DFT results

Q: What does PBEsol give for Th2NAsO [P3m1] (+1% biaxial strain in the (0001) plane)?
A: The ΔE vs. the undeformed cell is 2.934 meV atom⁻¹ and the average in-plane stress (tensile positive) is 2.383 GPa.

Q: What does PBEsol give for H$_6$HfK$_2$ [P$\bar{6}$2m] (biaxial ε$_∥$ = +1.5%, (0001) plane)?
A: The ΔE vs. the undeformed cell is 1.525 meV atom⁻¹ and the average in-plane stress (tensile positive) is 1.293 GPa.

Task: estimate the PET-OMat-S (machine-learned potential) result for GaMg$_2$N$_4$P [Pmn2$_1$] (biaxial ε$_∥$ = +0.8%, (001) plane).
Answer: ΔE vs. the undeformed cell 1.466 meV atom⁻¹ and average in-plane stress (tensile positive) 2.563 GPa

Task: estimate the SOGGA11 result for AlInN2 [P-4m2] (+3% uniaxial strain along [100]).
Answer: ΔE vs. the undeformed cell 6.750 meV atom⁻¹ and uniaxial stress σ (positive in tension) 5.539 GPa

Q: What does r2SCAN give for GaN$_3$Sc$_2$ [Immm] ((001)-plane biaxial strain: +2.4%, cell clamped out of plane)?
A: The ΔE vs. the undeformed cell is 19.29 meV atom⁻¹ and the average in-plane stress (tensile positive) is 11.59 GPa.

Task: estimate the MACE-MPA-0 (machine-learned potential) result for CaCd$_2$Cs$_2$S$_4$ [C2/m] (+2.4% strain along the [100] axis, no transverse cell relaxation).
Answer: ΔE vs. the undeformed cell 2.119 meV atom⁻¹ and uniaxial stress σ (positive in tension) 0.900 GPa

Q: What does PET-OMat-S (machine-learned potential) give for F$_6$FeNb [Fm$\bar{3}$m] (biaxial ε$_∥$ = +0.5%, (001) plane)?
A: The ΔE vs. the undeformed cell is 0.444 meV atom⁻¹ and the average in-plane stress (tensile positive) is 0.838 GPa.

Q: What does PET-OMAD-S (machine-learned potential) give for chalcopyrite As$_2$GeZn (biaxial ε$_∥$ = +3.6%, (001) plane)?
A: The ΔE vs. the undeformed cell is 16.81 meV atom⁻¹ and the average in-plane stress (tensile positive) is 3.044 GPa.

Q: What does PET-OMat-S+D3(BJ) (machine-learned potential) give for AlGa$_3$N$_2$P$_2$ [Cm] (uniaxial strain ∥ [010]: +1.5%)?
A: The ΔE vs. the undeformed cell is 2.068 meV atom⁻¹ and the uniaxial stress σ (positive in tension) is 2.900 GPa.

Q: What does rev-vdW-DF2 give for rhombohedral BN (uniaxial strain ∥ [11$\bar{2}$0]: +1.5%)?
A: The ΔE vs. the undeformed cell is 5.017 meV atom⁻¹ and the uniaxial stress σ (positive in tension) is 12.23 GPa.

Q: What does LDA give for β-InSe [P63/mmc] (+2% uniaxial strain along [1-100])?
A: The ΔE vs. the undeformed cell is 1.823 meV atom⁻¹ and the uniaxial stress σ (positive in tension) is 1.191 GPa.

Q: What does LDA give for GeSeSnTe [P2$_1$/m] (uniaxial strain ∥ [010]: +1%)?
A: The ΔE vs. the undeformed cell is 0.493 meV atom⁻¹ and the uniaxial stress σ (positive in tension) is 0.593 GPa.

Task: estimate the r2SCAN result for CdCN2 [R-3m] (+3% biaxial strain in the (11-20) plane, other dimensions held).
Answer: ΔE vs. the undeformed cell 18.30 meV atom⁻¹ and average in-plane stress (tensile positive) 7.137 GPa

Task: estimate the MACE-MPA-0+D3(BJ) (machine-learned potential) result for AsCa$_2$PS$_6$ [R3] (biaxial ε$_∥$ = +1%, (0001) plane).
Answer: ΔE vs. the undeformed cell 1.150 meV atom⁻¹ and average in-plane stress (tensile positive) 0.787 GPa

Task: estimate the r2SCAN result for Al$_2$Ru [I4/mmm] (uniaxial strain ∥ [110]: -2.25%).
Answer: ΔE vs. the undeformed cell 6.967 meV atom⁻¹ and uniaxial stress σ (positive in tension) -7.401 GPa

Q: What does MACE-MPA-0 (machine-learned potential) give for As$_2$Ba$_3$N$_8$O$_6$P$_4$ [P$\bar{1}$] (uniaxial strain ∥ [001]: +1.2%)?
A: The ΔE vs. the undeformed cell is 0.851 meV atom⁻¹ and the uniaxial stress σ (positive in tension) is 1.613 GPa.

Task: estimate the r2SCAN result for 2H-CSi (uniaxial strain ∥ [1$\bar{1}$00]: -0.8%).
Answer: ΔE vs. the undeformed cell 1.083 meV atom⁻¹ and uniaxial stress σ (positive in tension) -4.140 GPa

Task: estimate the mBEEF result for Sr2AsBr [R-3m] (+3.6% biaxial strain in the (0001) plane, other dimensions held).
Answer: ΔE vs. the undeformed cell 18.96 meV atom⁻¹ and average in-plane stress (tensile positive) 2.522 GPa

Task: estimate the GFN1-xTB (tight binding) result for Ge3Si7 [R3m] (+1.5% biaxial strain in the (0001) plane, other dimensions held).
Answer: ΔE vs. the undeformed cell 5.851 meV atom⁻¹ and average in-plane stress (tensile positive) 2.634 GPa

Q: What does r2SCAN give for 15R-ZnS [R3m] (+4.5% biaxial strain in the (0001) plane)?
A: The ΔE vs. the undeformed cell is 36.48 meV atom⁻¹ and the average in-plane stress (tensile positive) is 6.199 GPa.

Q: What does CHGNet 0.3.0 (machine-learned potential) give for Al$_2$BInN$_4$ [P$\bar{4}$2m] (biaxial ε$_∥$ = +1%, (001) plane)?
A: The ΔE vs. the undeformed cell is 1.327 meV atom⁻¹ and the average in-plane stress (tensile positive) is 2.090 GPa.

Q: What does PBEsol give for AcHgIO$_6$ [P312] (biaxial ε$_∥$ = +3%, (0001) plane)?
A: The ΔE vs. the undeformed cell is 17.24 meV atom⁻¹ and the average in-plane stress (tensile positive) is 5.887 GPa.

Q: What does r2SCAN+D3(BJ)-ATM give for α-Li$_2$O (biaxial ε$_∥$ = +2.4%, (110) plane)?
A: The ΔE vs. the undeformed cell is 5.739 meV atom⁻¹ and the average in-plane stress (tensile positive) is 4.689 GPa.

Q: What does PBEsol give for GaN$_2$Y [P$\bar{4}$m2] (uniaxial strain ∥ [100]: +0.5%)?
A: The ΔE vs. the undeformed cell is 0.120 meV atom⁻¹ and the uniaxial stress σ (positive in tension) is 0.681 GPa.